Formula & Symmetry & System & Method & Average DOS within approximately ±0.4 eV of the Fermi level [states/eV per atom] \\
\hline
rhombohedral Hf$_{8}$C$_{5}$ & R$\bar{3}$m & -2% biaxial strain in the (0001) plane & LDA & 0.428 \\
tetragonal Co$_{2}$Pd$_{3}$Si$_{10}$ & I4/mmm & on the lattice of Co2Ni3Si10 & r²SCAN+rVV10 & 0.148 \\